Simulation summary

compound & system & functional & remark & median of E$_{site}$ − E$_{min}$ over the other sites [eV] \\
\hline
an extra O atom in amorphous Ni55W45 & mean over cells & r²SCAN on a learned potential's geometries & a learned potential made the glass; too high, as those sites weren't relaxed in DFT & 1.75 \\
an extra H atom in amorphous Cu60Zr40 & mean over cells & r²SCAN on a learned potential's geometries & a learned potential made the glass; too high, as those sites weren't relaxed in DFT & 0.78 \\